Computed values

diamond cubic Si (#227), gold–hydrogen defect pair (Au$_{Si}$–H$_{i}$), charge 0, spin 1, about Cs symmetry, nucleus: Si with 3 Si at 2.33 to 2.35 Å and 1 Au at 2.48 Å, 2.48 Å from the atom with the most spin, mean of 2 alike by DD-PBE0 on HSE06 geometries (remark: the ground state is unsure; the isotropic part lacks core polarization) => Fermi-contact hyperfine coupling a for silicon-29 -52.2 MHz, silicon-29 dipolar hyperfine coupling constant (A∥ − A$_{iso}$)/2 -15.3 MHz